1. (NH2 + H)/Si(100)-(2×1) (one pair per dimer, all NH2 on one side of the row), surface Si atom (bonded to N and 2 Si, and to O of the adsorbate; 1.5 Å below the adsorbate-free surface's top heavy atom) beside reacted H2O2 (split into H2O (with no bond to the surface) and O (on Si)), adsorbed at an areal density of 0.85/nm²: HSE06 ΔSCF on r²SCAN+rVV10 geometries (remark: other products may be lower) BE(Si 2p3/2) relative to E_vac of the surface prior to adsorption (single-line experimental calibration) 104.79 eV, Si 2p3/2 core-level shift with respect to the substrate line 1.43 eV
2. SiO2 (amorphous, 4.1 surface OH per nm²), surface Si atom (bonded to 3 O, and to O of the adsorbate; 1.3 Å below the adsorbate-free surface's top heavy atom) beside reacted butanal (inserted into a surface Si-O bond), adsorbed at an areal density of 0.69/nm²: PBEsol ΔSCF on r²SCAN+rVV10 geometries (remark: its lab check passed, but had no case like this; one small patch, and a learned potential made the glass; the surface is metastable, as it has a lower form; other products may be lower) BE(Si 2p3/2) relative to E_vac of the surface prior to adsorption (single-line experimental calibration) 108.71 eV, Si 2p3/2 core-level shift with respect to the substrate line 0.12 eV
3. pristine NiSi(010) in the Pnma setting with b as the smallest lattice parameter, surface Si atom (bonded to 3 Ni, and to 2 O of the adsorbate; 0.3 Å above the adsorbate-free surface's top heavy atom) beside reacted O3 (split into O (on Si) and 2 × O (on Ni and Si)), adsorbed at an areal density of 0.89/nm²: PBEsol ΔSCF on r²SCAN+rVV10 geometries (remark: its lab check passed, but had no case like this; the thin slab distorts; the surface is metastable, as it has a lower form; other products may be lower) binding energy Eb of the silicon 2p3/2 level with respect to the Fermi energy after calibration to one experimental line 100.83 eV, Si 2p3/2 core-level shift with respect to the substrate line 1.07 eV